DFT results

substrate-free Hf0.5Zr0.5O2 film 6 cation layers thick, cut parallel to the (100) plane of the monoclinic P21/c crystal, Hf and Zr in alternate planes, with 2 NH3 taken up on each face per 27 Å² cell / one-shot HSE06 on r2SCAN+rVV10 orbitals and geometries (remark: not checked against measurements; sensitive to the arrangement of H; the k-mesh can miss a band edge) / ionisation energy (mean of both faces) 5.25 eV
a free-standing (100) film of 3 cation layers cut from polar orthorhombic (Pmn21) HfO2, indexed on a 3.4 × 5.1 × 3.8 Å cell, bare / r2SCAN+rVV10 (remark: not checked against measurements; it may have no barrier to the lower form; only metastable; the k-mesh can miss a band edge) / ionisation energy (mean of both faces) 5.20 eV / electron affinity (mean of both faces) 2.22 eV / calculated band gap (counting any surface states) 2.98 eV